Computed values

With r2SCAN, we obtain for rhombohedral Li₈AmO₆ in R3̄ a site moments (Am) of 4.62 μB and a site moments (O) of -0.03 μB. Calculations on orthorhombic Ca₃La₃Ni₄ in Amm2 with r2SCAN yield a unscreened plasma energy of free electrons of 2.09 eV, a least unscreened plasma energy over polarisations of 1.89 eV, a lowest plasmon of 10.60 eV, a plasmonic quality −ε1/ε2 at 633 nm of 0.24, a sunlight absorbed by an opaque piece of 40 % and a daylight through a 10 nm film of 25 %. Calculations on NbMnCoRu in F-43m with r2SCAN yield a site moments (Nb) of -0.18 μB, a site moments (Mn) of 3.72 μB, a site moments (Co) of 1.39 μB and a site moments (Ru) of 0.35 μB. With r2SCAN, we obtain for trigonal Mn₂Ni₄Zn₃ in P3̄m1 a wavelength (dip in reflectance) of 420 nm and a reflectance (dip in reflectance) of 45 %. Calculations on tetragonal Rb₂SrRu₂O₇ in I4/mmm with r²SCAN shifted to the HSE06 gap yield a theoretical onset above band gap of 0.02 eV, an onset of direct absorption at 10 per μm of 2.67 eV, a direct absorption at 589 nm of 3.7 per μm and an efficiency of an ideal solar cell 0.5 μm thick by direct absorption of 22.9 %. Calculations on Sc6RuBi2 in P-62m with r2SCAN yield a plasma frequency of 1.67 eV, a rms Fermi velocity of 1.88 ×10⁵ m/s, a resistivity times mean free path of 36.6 ×10⁻¹⁶ Ω m², a lowest plasma frequency of 1.57 eV, a highest plasma frequency of 1.88 eV and a resistivity times mean free path along best axis of 29.0 ×10⁻¹⁶ Ω m². Calculations on MoMn3Pt12 in P4/mmm with r2SCAN yield a formation energy of -0.46 eV/atom. With r2SCAN, we obtain for monoclinic Ca₃Cu₄Zn₂ in C2/m a reflectance (450 nm) of 61 %, a reflectance (550 nm) of 68 %, a reflectance (633 nm) of 72 % and a reflectance (650 nm) of 73 %.